{"formula": "orthorhombic LaCuAu2", "sg": "Cmcm, orthorhombic", "xc": "PET-OMat-S (machine-learned potential)", "bulk modulus [GPa]": 79}
{"formula": "tetragonal InBi", "sg": "P4/nmm, tetragonal", "case": "P-on-Bi substitution, doped with 12.5% phosphorus", "xc": "GGA-PBEsol", "lattice constant a [Å]": 4.855, "lattice constant c [Å]": 4.829, "mean distance from the doped site to its 4 nearest neighbours [Å]": 2.721, "change in volume per atom [%]": -2.503}
{"formula": "tetragonal Ca4Mg", "sg": "I4/m, tetragonal", "case": "(101)-oriented surface, 11.1-Å-thick slab", "xc": "GGA-PBEsol", "density of states within about 0.2 eV of the Fermi level [states/eV per atom]": 1.255}
{"formula": "CoCuSn4", "sg": "P4/mmm", "case": "(101) surface, 3.6 Å film", "xc": "HSE", "density of states within about 0.2 eV of the Fermi level [states/eV per atom]": 0.464, "spin polarisation near the Fermi level [%]": 9.09, "largest spin moment on one atom [μB]": 2.033}
{"formula": "tetragonal Hf2MnB2", "sg": "P4/mbm, tetragonal", "case": "Mo-on-Mn substitution, 1 of 6 replaced", "xc": "GGA-PBEsol", "substitution energy [eV]": 0.37}
{"formula": "Sc4Pd2AgIn", "sg": "R-3m", "xc": "GGA-PBEsol", "bulk modulus [GPa]": 102}
{"formula": "tetragonal Sr2AgGa3Ge4", "sg": "P-4m2, tetragonal", "case": "neutral interstitial Ga, 30 atoms per supercell", "xc": "HSE03", "density of states within about 0.4 eV of the Fermi level [states/eV per atom]": 0.251}
{"formula": "orthorhombic IrCu", "sg": "Fddd, orthorhombic", "xc": "mBEEF", "volume [Å³ per atom]": 12.6}
{"formula": "BaPbO2", "sg": "Pmc21", "xc": "MVS", "remark": "doubtful", "mean electron mass [electron masses]": 0.54}
{"formula": "orthorhombic Li2Tl", "sg": "Cmcm, orthorhombic", "case": "Pb-on-Tl substitution, 1 of 12 replaced", "xc": "GGA-PBEsol", "density of states within about 0.4 eV of the Fermi level [states/eV per atom]": 0.281}
{"formula": "tetragonal Pb2SeTe", "sg": "I41/amd, tetragonal", "case": "neutral missing Pb atom, 32-atom supercell, referenced to the pure elements", "xc": "r²SCAN", "remark": "doubtful", "defect formation energy [eV]": 2.22}
{"formula": "AlPSiS", "case": "sheet", "xc": "vdW-DF-cx", "remark": "doubtful", "electron affinity [eV]": 4.38}